Simulation summary

In the lab, undoped ZnS (sphalerite, F-43m) shows a band gap of 3.54 eV (298 K). With DFT (PBEsol), we obtain for Br at the S position in zinc-blende ZnS (12.5% Br-doped) a calculated widest DOS gap near the Fermi level EF of 1.848 eV and a calculated highest occupied to lowest unoccupied eigenvalue gap of 0.000 eV.

Calculations on Ta2WMo(010) surface (Immm) (9.2 Å thin film) with WC (remark: doubtful: it includes the strain energy of another functional's geometry) yield a surface energy of 2.84 J/m^2.

With MACE-MPA-0 (machine-learned potential), we obtain for a neutral S interstitial in Li2S (I4/mmm) (under -1% of biaxial strain in the (001) plane, 48-atom cell, S-rich) an E_form of 1.73 eV.

Calculations on a (11-20) film of CdGeN2 (about 8 Å thick (on the ordered crystal's own axes)) with DFT (PBEsol) yield an ionization energy of 5.04 eV.

Calculations on WPdSi (P-62m) with PET-OMat-S (machine-learned potential) yield a B0 of 222 GPa.

With DFT (PBE), we obtain for ScAlN2 (P4/mmm) a heat of formation of -1.39 eV/atom.

With DFT (PBE), we obtain for TaNbP2 (Pmm2) a lattice parameter a of 3.337 Å, a b-axis lattice constant of 3.344 Å and a unit-cell edge length c of 22.87 Å.

Calculations on Li2MgTl(110) surface (Fm-3m) (9.4 Å thin film) with PW91 yield a density of states within about 0.2 eV of the Fermi energy of 0.405 states/eV per atom.